Simulation summary

Compound & System & Theory & Remark & Result \\
\hline
gaseous Zn(acac)2 & name: bis(acetylacetonato)zinc & ωB97M-V//ωB97X-D3(BJ) & - & carbon 2p content of the orbital containing the added electron in the relaxed negative ion 62 %; oxygen 2p content of the orbital containing the added electron in the relaxed negative ion 23 %; hydrogen 1s content of the orbital containing the added electron in the relaxed negative ion 9 %; excess-electron MO fraction outside the free atoms' occupied AO shells (optimized anion) 6 %; RMS orbital radius of the additional electron in the relaxed negative ion 2.1 Å \\
gaseous Ir(C5Me5)(CO)2 & name: dicarbonyl(pentamethylcyclopentadienyl)iridium & ωB97M-V//ωB97X-D3(BJ) & the ion is at best metastable & carbon 2p content of the orbital containing the added electron in the relaxed negative ion 44 %; iridium 5d content of the orbital containing the added electron in the relaxed negative ion 23 %; oxygen 2p content of the orbital containing the added electron in the relaxed negative ion 12 %; carbon 2s content of the orbital containing the added electron in the relaxed negative ion 10 %; excess-electron MO fraction outside the free atoms' occupied AO shells (optimized anion) 8 %; RMS orbital radius of the additional electron in the relaxed negative ion 2.3 Å \\
gaseous W(C2H4)(CO)4 & name: tetracarbonyl(ethylene)tungsten & ωB97M-V//ωB97X-D3(BJ) & - & carbon 2p content of the orbital containing the added electron in the relaxed negative ion 50 %; tungsten 5d content of the orbital containing the added electron in the relaxed negative ion 23 %; oxygen 2p content of the orbital containing the added electron in the relaxed negative ion 16 %; excess-electron MO fraction outside the free atoms' occupied AO shells (optimized anion) 5 %; RMS orbital radius of the additional electron in the relaxed negative ion 2.2 Å \\
gaseous CF3CHO & name: trifluoroacetaldehyde & ωB97M-V//ωB97X-D3(BJ) & - & carbon 2p content of the orbital containing the added electron in the relaxed negative ion 53 %; oxygen 2p content of the orbital containing the added electron in the relaxed negative ion 35 %; fluorine 2p content of the orbital containing the added electron in the relaxed negative ion 6 %; excess-electron MO fraction outside the free atoms' occupied AO shells (optimized anion) 5 %; RMS orbital radius of the additional electron in the relaxed negative ion 1.5 Å \\